Calculated properties

r2SCAN+rVV10 predicts that an unsupported 6-cation-layer slab model of the rutile (P42/mnm) TiO₂ (101) surface ((2×1) surface cell of 50 Å², 7 H₂O adsorbed per side) (remark: not checked against measurements; these methods wrongly put other TiO2 phases below rutile) has an energy with respect to bulk rutile (P42/mnm) and gas-phase H₂O at 0 K of -254.6 meV per cation.